formula  space group  system  functional  result
Al7Au3Yb  R-3c  -  r2SCAN  theoretical energy gap 0.0 eV
As4Ni7Ti3  C2/m  -  r2SCAN  atomic volume 13 A^3/atom
Ba2EuBiO6  P-1  151Eu Mössbauer spectrum  r2SCAN  Eu IS vs. EuF3 2.6 mm/s
BaMg6Zn4  P-6m2  -  r2SCAN  distance between the nearest magnesium and zinc atoms 2.69 angstrom; distance between nearest zinc atoms 2.74 angstrom; distance between the nearest barium and magnesium atoms 3.58 angstrom
Ta2Zn3Al3  Pmmm  -  r2SCAN  interband contribution to ε2 at 3 eV 15; interband contribution to ε2 at 5 eV 13
As2CaGe2  P42mc  -  HSE06  theoretical min. direct gap 0.51 eV; theoretical band gap in the presence of spin-orbit coupling 0.20 eV; theoretical spin-orbit-corrected direct band-gap energy 0.52 eV
Y4Co7Si6  Im-3m  -  r2SCAN  bare plasma frequency ωpl 2.22 eV; root mean square (RMS) electron velocity on the Fermi surface 2.17 ×10⁵ m/s; ρ·λ 23.1 ×10⁻¹⁶ Ω m²; transport spin polarisation -4 %
LaNO5Pb  Cm  -  r2SCAN+rVV10  Vzz at the Pb nucleus 13.0 ×10²¹ V/m²; quadrupole asymmetry parameter for lead 0.58; Vzz at the La nucleus 15.5 ×10²¹ V/m²; quadrupole asymmetry parameter for lanthanum 0.46; magnitude of the La quadrupole coupling constant 77.3 MHz; highest ν_NQR(La) 16.2 MHz
S8Tl4UY3  R-3m  -  r2SCAN+rVV10  me* (DOS) 1.2 mₑ; NC (300 K) 3.3e+19 cm^-3; energy separation to the next conduction band of the same spin 0.06 eV; mh 2.8 mₑ; valence band DOS mass 2.9 mₑ; valence-band effective DOS at 300 K 1.3e+20 cm^-3
Cu4S9Tl2Y4  C2/m  -  r2SCAN  Tl 6s PDOS per atom integrated over occupied states 1.9; occupied Tl 6s band center relative to the valence band maximum -4.65 eV; Tl 6p PDOS per atom integrated over occupied states 0.9; Y 4d PDOS per atom integrated over occupied states 1.9; Cu 3d PDOS per atom integrated over occupied states 9.7; occupied Cu 3d band center relative to the valence band maximum -1.99 eV
Mg2Na3PaTe6  C2/m  -  HSE06  theoretical energy gap 2.1 eV
La2Pd3AuSb4  P-4m2  -  r2SCAN  ⟨ε2^inter⟩ (800–2500 nm) 32
BrHgIO2Pb2  Cm  -  r2SCAN+rVV10  O 2p PDOS per atom integrated over occupied states 5.0; occupied O 2p band center relative to the valence band maximum -3.01 eV; I 5p PDOS per atom integrated over occupied states 5.4; occupied I 5p band center relative to the valence band maximum -1.49 eV; Br 4p PDOS per atom integrated over occupied states 5.5; occupied Br 4p band center relative to the valence band maximum -1.85 eV
C10H18Cl2CoN6  P-1  -  r2SCAN+rVV10  average QTAIM charge of Co 1.21 e; average QTAIM charge of C 0.27 e; average QTAIM charge of N -0.98 e; average QTAIM charge of H 0.18 e; average QTAIM charge of Cl -0.69 e
Ba4BiOTe  Cmcm  -  r2SCAN+rVV10  Ba 5p PDOS per atom integrated over occupied states 5.9; Ba 5p-band center vs. EF (occupied states) -14.87 eV; Bi 6s PDOS per atom integrated over occupied states 1.8; Bi 6s-band center vs. EF (occupied states) -10.89 eV; Bi 6p PDOS per atom integrated over occupied states 4.8; Bi 6p-band center vs. EF (occupied states) -2.43 eV
CaGaMg6  Amm2  -  r2SCAN  product of resistivity and electron mean free path along the least favourable axis 19.4 ×10⁻¹⁶ Ω m²
K3O7Si2Tm  P63/mcm  -  r2SCAN  electron effective mass in the ab plane 0.61 mₑ; electron effective mass along [001] 0.51 mₑ
TlPuBr5  C2/c  -  r2SCAN+rVV10 shifted to the HSE06 gap  refractive index in the long-wavelength limit 2.14; electronic dielectric constant 4.56; real refractive index (589 nm) 2.49; optical anisotropy Δn in the long-wavelength limit 0.118; optical anisotropy Δn (589 nm) 0.185; direct absorption edge (α = 1 μm⁻¹) 1.82 eV
AgCsS  Cmcm  -  r2SCAN+rVV10  average Bader volume of Cs 36.0 Å3; average Bader volume of Ag 27.8 Å3; average Bader volume of S 32.4 Å3
GaMoO8Sr4  Cmmm  -  r2SCAN+U  average Bader volume of Sr 16.4 Å3; average Bader volume of Ga 6.8 Å3; average Bader volume of Mo 8.9 Å3; average Bader volume of O 13.9 Å3
CrLaSb3  Pbcm  -  r2SCAN+rVV10  average Bader volume of La 23.0 Å3; average Bader volume of Cr 13.0 Å3; average Bader volume of Sb 31.1 Å3
Pt5InAs  P4/mmm  -  r2SCAN  reflectance (λ = 450 nm) 59 %; reflectance (λ = 550 nm) 64 %; reflectance (λ = 633 nm) 63 %; reflectance (λ = 650 nm) 63 %
monoclinic Co4Al13  C2/m  -  r2SCAN  bulk modulus B 132 GPa
LaPd2Pt  P4/mmm  -  r2SCAN  Fermi-level density of states 0.26 per eV per atom
La3SiTe2  Immm  -  r2SCAN+rVV10  Fermi-level density of states 0.37 per eV per atom
Al3Ga2Sr  C2/m  -  r2SCAN  ε1 at 633 nm -5.4; imaginary part of the dielectric constant at a wavelength of 633 nm 31
C10H9BrClNO2  P21  -  r2SCAN+rVV10  formation energy per atom -0.2 eV per atom
alunite (Al3H6KO14S2)  -  -  r2SCAN  distance between the nearest hydrogen and oxygen atoms 0.97 angstrom; distance between the nearest sulfur and oxygen atoms 1.46 angstrom; distance between the nearest aluminum and oxygen atoms 1.88 angstrom; distance between the nearest potassium and oxygen atoms 2.83 angstrom
Ba3Sb4Sn2  C2/c  -  r2SCAN+rVV10  average QTAIM charge of Ba 1.34 e; average QTAIM charge of Sn 0.28 e; average QTAIM charge of Sb -1.14 e
Th6Mn23-type Fe23Y6  -  -  r2SCAN  interband contribution to ε2 at 0.5 eV 85; interband contribution to ε2 at 0.75 eV 52; interband contribution to ε2 at 1 eV 34; interband contribution to ε2 at 1.25 eV 27; interband contribution to ε2 at 1.5 eV 24; interband contribution to ε2 at 2 eV 19
Al2Se3  Cc  -  r2SCAN  distance between the nearest aluminum and selenium atoms 2.31 angstrom
La3N4Ti  Pmn21  -  r2SCAN  magnetization M 0.1 μB/atom